First-principles data

LDA run on Rh (space group Fm-3m) finished: density of states within about 0.2 eV of the Fermi level = 1.287 states/eV per atom, mean Fermi velocity = 6.202 10⁵ m/s
r2SCAN run on cubic tungsten monophosphide (space group F-43m) finished: density of states within about 0.2 eV of the Fermi level = 1.285 states/eV per atom, mean Fermi velocity = 3.779 10⁵ m/s, energy relative to the WC type structure = 975.8 meV/atom
LDA run on monoclinic ordered CdSe0.25Te0.75 (space group C2/m) finished: theoretical band gap = 0.00 eV
r2SCAN run on Mg3MnZn2O6 (space group P3m1), P3m1 order with 12% unlike pairs finished: formation energy = -2.27 eV/atom
PBE run on orthorhombic CuF4Sb (space group Cmmm), external pressure of 8 GPa (remark: doubtful) finished: density of states within about 0.2 eV of the Fermi level = 0.394 states/eV per atom
LDA run on NbTi3C4 (space group R-3m), +1% biaxial strain in the (0001) plane finished: theoretical band gap = 0.00 eV
MACE-MPA-0 (machine-learned potential) run on monoclinic ordered NbAs0.25P0.75 (space group Cm), +1% equibiaxial strain in (001) finished: energy relative to the unstrained cell = 3.229 meV/atom, mean in-plane stress, positive in tension = 3.168 GPa
PBE run on rhombohedral Ag2NbO6V (space group R3) (remark: doubtful) finished: hole mass (harmonic mean over directions) = 2.302 m_e
LDA (VWN) run on rhombohedral AlLaO6ScY (space group R3) finished: theoretical smallest direct gap = 3.969 eV
PBE run on Fe9Pt2Co (space group P4/mmm) finished: volume = 12.6 Å³/atom
PBE run on tetragonal Ga2NiSe4 (space group I-42m), -0.5% equibiaxial strain in (001) finished: lattice constant a = 5.427 Å, lattice constant c = 11.52 Å, density = 5.031 g/cm³, mean distance to the nearest neighbour = 2.399 Å, shortest distance from Se to its first shell of neighbours = 2.373 Å, longest distance from Se to its first shell of neighbours = 2.462 Å
PBEsol run on hexagonal C3Nb2Ta (space group P-6m2), -1.2% equibiaxial strain in (0001) finished: volume = 12.7 Å³/atom
PBE0@PBE run on trigonal Cd2Cl6Zn (space group P-3m1), uniaxial strain ε = +1.5% along [11-20] finished: theoretical smallest direct gap = 5.726 eV
PBE run on orthorhombic perovskite yttrium orthoscandate, +3% equibiaxial strain in (001) finished: theoretical smallest direct gap = 4.330 eV
MACE-MPA-0 (machine-learned potential) run on hexagonal Pt2Si3 (space group P6_3/mmc), -1.5% equibiaxial strain in (0001) finished: volume = 15.7 Å³/atom
PBEsol run on CuIn2Sn2 (space group C2/c), +0.5% biaxial strain in the (100) plane finished: longest distance from Sn to its first shell of neighbours = 2.731 Å, strain normal to the (100) plane = -0.351 %